DFT results

At the r²SCAN level, Ca3 Ga2 Zn1 (P4/mmm) shows a V/N of 24.3 A^3/atom.
At the r²SCAN level, Ag4 Zn1 (I4/m) shows a V/N of 16.6 A^3/atom.
According to r²SCAN+rVV10, Cs2 Mn1 S4 Ti1 (Fddd) has a V/N of 30.8 A^3/atom.
According to r²SCAN+rVV10, Cu1 Ge1 Sc1 Te3 (Cmcm) has a V/N of 26.1 A^3/atom.
At the r²SCAN level, C1 F1 Sc3 Se1 (P2₁/m) shows a V/N of 16.2 A^3/atom.
According to r²SCAN, CaMgAg4Zn2 (R-3m) has a V/N of 18.6 A^3/atom.
According to r²SCAN, As1 Ge1 Ni5 (P4/mmm) has a V/N of 11.9 A^3/atom.
At the r²SCAN level, La2Ni3InGe4 (P-4m2) shows a V/N of 18.4 A^3/atom.